Simulation summary

Q: What does PET-OMAD-S+D3(BJ) (machine-learned potential) give for monoclinic Ga2Se2Te3 in #12 (remark: doubtful: the cell and its end members may not have kept one structure)?
A: The ΔH_mix relative to Ga2Se5 (C2/m) and Ga2Te5 (C2/m) is -0.941 meV atom⁻¹.